First-principles data

* the reaction CH3CH(CH3)OH* → CH3C(CH3)OH* + H* on Ir(111) precovered with 1.9 (Cp) per nm², 1.61 nm² cell: harmonic transition-state theory on optB88-vdW//rev-vdW-DF2 (remark: the same calculation in rev-vdW-DF2 missed its lab check on clean surfaces' barriers; the layer has a lower arrangement that the search missed; may be too fast, as any rise to the separated fragments isn't counted) log10 of the rate constant of the forward reaction in s⁻¹ at 200 °C 5.1, log10 of the rate constant of the forward reaction in s⁻¹ at 300 °C 6.4, log10 of the rate constant of the forward reaction in s⁻¹ at 400 °C 7.4
* reaction CuCl* + Si(CH3)3* → Cu* + SiCl(CH3)3* on Cu(111): harmonic transition-state theory on r2SCAN+rVV10//rev-vdW-DF2 (remark: the same calculation in rev-vdW-DF2 missed its lab check on barriers; the path's real top is probably higher; only an estimate, as no saddle converged) base-10 logarithm of the per-site forward rate constant in s⁻¹ at 200 °C and unit coverages -5.5, base-10 logarithm of the per-site forward rate constant in s⁻¹ at 300 °C and unit coverages -2.5, base-10 logarithm of the per-site forward rate constant in s⁻¹ at 400 °C and unit coverages -0.4, log10 of the reverse reaction rate per site in s⁻¹ at unit coverages and 300 °C 1.4
* decomposition of *CH₃OH to *CH₃ and *OH on CH₂CHCH₂-modified Mo(321) (CH₂CHCH₂ coverage 2.7 nm⁻²), 1.11 nm² cell: harmonic transition-state theory on rev-vdW-DF2 (remark: this method missed its lab check on clean surfaces' barriers; a structure isn't fully relaxed) log10 of the rate constant of the forward reaction in s⁻¹ at 200 °C 7.2, log10 of the rate constant of the forward reaction in s⁻¹ at 300 °C 8.6, log10 of the rate constant of the forward reaction in s⁻¹ at 400 °C 9.6, log10 of the reverse reaction rate per site in s⁻¹ at unit coverages and 300 °C -10.7
* fragmentation of adsorbed Ni(C₂H₄)Cl into NiCl and C₂H₄ adspecies on Al-terminated NiAl(100): harmonic transition-state theory on rev-vdW-DF2 (remark: this method missed its lab check on barriers) log10 of the rate constant of the forward reaction in s⁻¹ at 200 °C 7.3, log10 of the rate constant of the forward reaction in s⁻¹ at 300 °C 8.4, log10 of the rate constant of the forward reaction in s⁻¹ at 400 °C 9.1, log10 of the reverse reaction rate per site in s⁻¹ at unit coverages and 300 °C 5.9
* SiH₂I₂(ads) → SiHI₂(ads) + H(ads) on Si-terminated tetragonal MoSi₂(112), C₆H₆-precovered at 1.8 nm⁻², 1.65 nm² cell: harmonic transition-state theory on r2SCAN+rVV10//rev-vdW-DF2 (remark: the same calculation in rev-vdW-DF2 missed its lab check on clean surfaces' barriers) log10 of the rate constant of the forward reaction in s⁻¹ at 200 °C 8.9, log10 of the rate constant of the forward reaction in s⁻¹ at 300 °C 9.5, log10 of the rate constant of the forward reaction in s⁻¹ at 400 °C 9.9, log10 of the unblocked reaction probability per gas-surface encounter at 300 °C (no blocking by the layer) -1.5
* Al(CH₃CH(CH₂)CH₃)2Cl(a) → Al(CH₃CH(CH₂)CH₃)2(a) + Cl(a) on Al/Cu-terminated η2-CuAl(001) in the b < c < a setting: harmonic transition-state theory on r2SCAN+rVV10//rev-vdW-DF2 (remark: the same calculation in rev-vdW-DF2 missed its lab check on barriers) log10 of the rate constant of the forward reaction in s⁻¹ at 200 °C 6.8, log10 of the rate constant of the forward reaction in s⁻¹ at 300 °C 7.9, log10 of the rate constant of the forward reaction in s⁻¹ at 400 °C 8.7, log10 of the reverse reaction rate per site in s⁻¹ at unit coverages and 300 °C 9.6, log10 of the reaction probability per incident gas molecule at 300 °C 0.0
* SiClI_ads → SiCl_ads + I_ads on silicon-terminated Mo₅Si₃(110): harmonic transition-state theory on RPBE//rev-vdW-DF2 log10 of the rate constant of the forward reaction in s⁻¹ at 200 °C 8.8, log10 of the rate constant of the forward reaction in s⁻¹ at 300 °C 9.5, log10 of the rate constant of the forward reaction in s⁻¹ at 400 °C 9.9, log10 of the reverse reaction rate per site in s⁻¹ at unit coverages and 300 °C 4.7
* surface reaction SiBrCl₂* → SiCl₂* + Br* over ZrSi₂(021), Si-terminated, axes c < a < b: harmonic transition-state theory on optB88-vdW//rev-vdW-DF2 (remark: the same calculation in rev-vdW-DF2 missed its lab check on barriers) log10 of the rate constant of the forward reaction in s⁻¹ at 200 °C 8.9, log10 of the rate constant of the forward reaction in s⁻¹ at 300 °C 9.6, log10 of the rate constant of the forward reaction in s⁻¹ at 400 °C 10.0, log10 of the reverse reaction rate per site in s⁻¹ at unit coverages and 300 °C 3.5
* reaction NiCp(NO)* → Ni(Cp)* + NO* on Ni/Si-terminated NiSi(111) precovered with 2.6 Si per nm², 1.16 nm² cell: harmonic transition-state theory on r2SCAN+rVV10//rev-vdW-DF2 (remark: the same calculation in rev-vdW-DF2 missed its lab check on clean surfaces' barriers; an adsorbed state may be short-lived; may be too fast, as any rise to the separated fragments isn't counted) log10 of the rate constant of the forward reaction in s⁻¹ at 200 °C 10.7, log10 of the rate constant of the forward reaction in s⁻¹ at 300 °C 11.1, log10 of the rate constant of the forward reaction in s⁻¹ at 400 °C 11.3
* reaction W(CH3C(CH2)(CH3)N)((CH3)3CN)(N(CH3)2)2* → W((CH3)3CN)(N(CH3)2)2* + CH3C(CH2)(CH3)N* on W(110): harmonic transition-state theory on optB88-vdW//rev-vdW-DF2 (remark: the same calculation in rev-vdW-DF2 missed its lab check on barriers; the barrier may be far too high, as the top wasn't joined to the reactant; no saddle, as the path falls straight to the products) log10 of the rate constant of the forward reaction in s⁻¹ at 200 °C 4.9, log10 of the rate constant of the forward reaction in s⁻¹ at 300 °C 6.3, log10 of the rate constant of the forward reaction in s⁻¹ at 400 °C 7.4, log10 of the reverse reaction rate per site in s⁻¹ at unit coverages and 300 °C -5.0
* Ru(C₂H₅)Cl₃* dissociation to Ru(C₂H₄)Cl₃* + H* on the RuAl(110) surface exposing both Al and Ru: harmonic transition-state theory on rev-vdW-DF2 (remark: this method missed its lab check on barriers) log10 of the rate constant of the forward reaction in s⁻¹ at 200 °C 8.1, log10 of the rate constant of the forward reaction in s⁻¹ at 300 °C 8.9, log10 of the rate constant of the forward reaction in s⁻¹ at 400 °C 9.5, log10 of the reverse reaction rate per site in s⁻¹ at unit coverages and 300 °C 6.2
* SiH₂I₂* → SiH₂I* + I* on NbSi₂(10-12), Si-terminated, 7.8 CH₃ nm⁻² precoverage, 1.53 nm² cell: harmonic transition-state theory on rev-vdW-DF2 (remark: this method missed its lab check on clean surfaces' barriers; the surface itself rearranges; an adsorbed state may be short-lived; it may split as it lands; the saddle has no imaginary mode on a rigid slab; the layer rearranges into a higher form than its reference, and a lower one may exist; may include a further rebuilding of the surface; an earlier saddle may be higher) log10 of the rate constant of the forward reaction in s⁻¹ at 200 °C 2.5, log10 of the rate constant of the forward reaction in s⁻¹ at 300 °C 4.1, log10 of the rate constant of the forward reaction in s⁻¹ at 400 °C 5.2
* dissociation SiCl₄* → SiCl₃* + Cl* on the mixed Ru/Si-terminated RuSi(110) surface (CsCl structure) precovered with 2.1 tmm per nm², 0.97 nm² cell, tmm: trimethylenemethane: harmonic transition-state theory on RPBE//rev-vdW-DF2 (remark: may be too fast, as any rise to the separated fragments isn't counted; DFT didn't follow the whole path; the reactant is unbound in this method, so this means little) log10 of the rate constant of the forward reaction in s⁻¹ at 200 °C -0.5, log10 of the rate constant of the forward reaction in s⁻¹ at 300 °C 1.8, log10 of the rate constant of the forward reaction in s⁻¹ at 400 °C 3.4
* the reaction cyclo[C(CHO)CHCHCHCH]* → cyclo[C(CO)CHCHCHCH]* + H* on Pt(111): harmonic transition-state theory on optB88-vdW//rev-vdW-DF2 (remark: the same calculation in rev-vdW-DF2 missed its lab check on barriers) log10 of the rate constant of the forward reaction in s⁻¹ at 200 °C 8.6, log10 of the rate constant of the forward reaction in s⁻¹ at 300 °C 9.5, log10 of the rate constant of the forward reaction in s⁻¹ at 400 °C 10.2, log10 of the reverse reaction rate per site in s⁻¹ at unit coverages and 300 °C 4.1
* reaction Rh(acac)(CO)2* → Rh(acac)(CO)* + CO* on Rh(111) precovered with 3.8 CO per nm², 1.57 nm² cell, acac: acetylacetonate: harmonic transition-state theory on rev-vdW-DF2 (remark: this method missed its lab check on clean surfaces' barriers; may be too fast, as any rise to the separated fragments isn't counted) log10 of the rate constant of the forward reaction in s⁻¹ at 200 °C 9.4, log10 of the rate constant of the forward reaction in s⁻¹ at 300 °C 10.0, log10 of the rate constant of the forward reaction in s⁻¹ at 400 °C 10.4, log10 of the unblocked reaction probability per gas-surface encounter at 300 °C (no blocking by the layer) 0.0
* RhCl(CO)₂* dissociation to RhCl(CO)* and CO* on Al–Rh-terminated RhAl(110) with an adlayer of 15.8 Al atoms nm⁻², 1.01 nm² cell: harmonic transition-state theory on optB88-vdW//rev-vdW-DF2 (remark: the same calculation in rev-vdW-DF2 missed its lab check on clean surfaces' barriers; the surface itself rearranges; a bond is so stretched that an adsorbate may be little more than its pieces; an adsorbed state may be short-lived; it may split as it lands; the barrier may be far too high, as the path may not begin at the reactant's lowest pose; the saddle has no imaginary mode on a rigid slab; may be too fast, as any rise to the separated fragments isn't counted) log10 of the rate constant of the forward reaction in s⁻¹ at 200 °C 10.9, log10 of the rate constant of the forward reaction in s⁻¹ at 300 °C 11.1, log10 of the rate constant of the forward reaction in s⁻¹ at 400 °C 11.3
* the reaction Hf(HBr)N* → HfN* + HBr* on Hf/N-terminated HfN(100): harmonic transition-state theory on RPBE//rev-vdW-DF2 (remark: freeing the products takes more than this barrier; a reactant or product has no intact minimum; further bonds break past the saddle) log10 of the rate constant of the forward reaction in s⁻¹ at 200 °C 10.2, log10 of the rate constant of the forward reaction in s⁻¹ at 300 °C 10.6, log10 of the rate constant of the forward reaction in s⁻¹ at 400 °C 10.9
* reaction Ru(cymene)(chd)* + O* → Ru(cymene)* + cyclo[CH(O)CH2CH2CHCHCH]* on Ru(10-15), chd: 1,3-cyclohexadiene, cymene: p-cymene: harmonic transition-state theory on r2SCAN+rVV10//rev-vdW-DF2 (remark: the same calculation in rev-vdW-DF2 missed its lab check on barriers; an adsorbate's ring lies on the surface, and has nearly left its metal; the barrier may be far too high, as the path may not begin at the reactant's lowest pose; only an estimate, as no saddle converged) base-10 logarithm of the per-site forward rate constant in s⁻¹ at 200 °C and unit coverages -5.7, base-10 logarithm of the per-site forward rate constant in s⁻¹ at 300 °C and unit coverages -2.3, base-10 logarithm of the per-site forward rate constant in s⁻¹ at 400 °C and unit coverages 0.1, log10 of the reverse reaction rate per site in s⁻¹ at unit coverages and 300 °C 3.5
* reaction CoCp(CO)* → Co(CO)* + (Cp)* on Co/Si-terminated CoSi2(110): harmonic transition-state theory on optB88-vdW//rev-vdW-DF2 (remark: the same calculation in rev-vdW-DF2 missed its lab check on barriers; the path may rise further; only an estimate, as no saddle converged) log10 of the rate constant of the forward reaction in s⁻¹ at 200 °C -3.0, log10 of the rate constant of the forward reaction in s⁻¹ at 300 °C -0.1, log10 of the rate constant of the forward reaction in s⁻¹ at 400 °C 1.9, log10 of the reverse reaction rate per site in s⁻¹ at unit coverages and 300 °C -5.0
* reaction SiH₃CH₃* → CH₃* + SiH₃* on Co/Si-terminated CoSi(100) precovered with 3.4 CO per nm², 1.17 nm² cell: harmonic transition-state theory on optB88-vdW//rev-vdW-DF2 (remark: the same calculation in rev-vdW-DF2 missed its lab check on clean surfaces' barriers) log10 of the rate constant of the forward reaction in s⁻¹ at 200 °C 1.6, log10 of the rate constant of the forward reaction in s⁻¹ at 300 °C 3.6, log10 of the rate constant of the forward reaction in s⁻¹ at 400 °C 5.0, log10 of the reverse reaction rate per site in s⁻¹ at unit coverages and 300 °C 3.2, log10 of the unblocked reaction probability per gas-surface encounter at 300 °C (no blocking by the layer) -1.8
* the reaction TaF5* → TaF4* + F* on Al-terminated Al3Ta(110) precovered with 3.6 CH3CH(CH2)CH3 per nm², 1.4 nm² cell: harmonic transition-state theory on optB88-vdW//rev-vdW-DF2 (remark: the same calculation in rev-vdW-DF2 missed its lab check on clean surfaces' barriers; the layer rearranges into a higher form than its reference, and a lower one may exist; an adsorbed state may be short-lived; may be too fast, as any rise to the separated fragments isn't counted) log10 of the rate constant of the forward reaction in s⁻¹ at 200 °C 11.7, log10 of the rate constant of the forward reaction in s⁻¹ at 300 °C 11.9, log10 of the rate constant of the forward reaction in s⁻¹ at 400 °C 12.0
* the reaction AlH2(CH3)* → AlH(CH3)* + H* on Al-terminated Ni2Al3(10-11): harmonic transition-state theory on optB88-vdW//rev-vdW-DF2 (remark: the same calculation in rev-vdW-DF2 missed its lab check on barriers) log10 of the rate constant of the forward reaction in s⁻¹ at 200 °C 10.3, log10 of the rate constant of the forward reaction in s⁻¹ at 300 °C 10.8, log10 of the rate constant of the forward reaction in s⁻¹ at 400 °C 11.2, log10 of the reverse reaction rate per site in s⁻¹ at unit coverages and 300 °C 9.7, log10 of the reaction probability per incident gas molecule at 300 °C 0.0
* elementary step Al(CH₃)₃I* → Al(CH₃)₂I* + CH₃* over Al/Cu-terminated CuAl₂(101) (θ phase): harmonic transition-state theory on optB88-vdW//rev-vdW-DF2 (remark: the same calculation in rev-vdW-DF2 missed its lab check on barriers) log10 of the rate constant of the forward reaction in s⁻¹ at 200 °C 5.8, log10 of the rate constant of the forward reaction in s⁻¹ at 300 °C 7.0, log10 of the rate constant of the forward reaction in s⁻¹ at 400 °C 7.9
* the reaction cyclo[C(CH3)(NCH3)N(CH3)Si]* → SiC(CH3)(NCH3)2* on Co(0001): harmonic transition-state theory on RPBE//rev-vdW-DF2 (remark: an earlier saddle may be higher; only an estimate, as no saddle converged) log10 of the rate constant of the forward reaction in s⁻¹ at 200 °C 2.9, log10 of the rate constant of the forward reaction in s⁻¹ at 300 °C 4.7, log10 of the rate constant of the forward reaction in s⁻¹ at 400 °C 5.9, lg(k_rev/s⁻¹) at 300 °C 10.7